{"formula": "chlorinated monoclinic HfO2(-111), with 9.2 Cl per nm²", "case": "reaction Hf(acnac)3* + Cl* → Hf vacancy + HfCl(acnac)3(g) (acnac = 4-iminopent-2-en-2-olate) at a top Hf atom (originally bonded to 4 O and 3 Cl), 1.31 nm² cell", "xc": "r²SCAN+rVV10", "remark": "not checked against measurements; includes the strain of a crowded layer; may include a rearrangement of the surface", "energy change on desorption of the etch product [eV]": 2.30}
{"formula": "alpha-quartz SiO2", "case": "O–Zr complex (O_{i}–Zr_{Si}), net magnetization 2 μB (q = +2), 1 μB (q = +1)", "xc": "HISS", "remark": "it has rearranged away from the named sites; this method missed its lab check", "(2+/1+) double donor level above the valence band [eV]": 1.47, "(2+/1+) double donor level below the conduction band [eV]": 7.50}